r2SCAN gives Sc$_3$VFe$_5$ in #15 a cell volume per atom of 15 Å^3/atom.